Calculated properties

| Compound | Space group | Case | Method | V/N [Å^3/atom] |
|---|---|---|---|---|
| Al4GaSb5 | Cm | - | OFR2 | 28.9 |
| CsF7LaLu | Amm2 | - | SOGGA | 18.6 |
| Br2Cl3Cs2ITh | Fmm2 | - | r2SCAN+D3(BJ) | 38.6 |
| BaSeSO6 | R3 | -0.8% biaxial strain in the (0001) plane | PET-OMAD-S+D3(BJ) (machine-learned potential) | 22.0 |
| B2CaGa2O7 | R32 | at 2 gigapascals | TPSS | 13.8 |
| N4V3W | Cmm2 | - | DFT (r2SCAN) | 8.9 |
| Hf2N4TiZr | Pmmm | - | DFT (PBEsol) | 11.0 |
| BeCdS4Zn2 | R3m | - | r2SCAN+D3(BJ)-ATM+SOC | 19.4 |
| KTiF2Cl2 | P4/mmm | - | PET-OMat-S (machine-learned potential) | 21.7 |
| AsMo6Si | Pm-3 | - | PET-MAD-S 1.6 (machine-learned potential) | 14.8 |
| Ba2CuZn | R3m | - | HSE06+D3(BJ) | 35.4 |
| Hg3ZnS2Te2 | Pmm2 | - | DFT (r2SCAN) | 28.7 |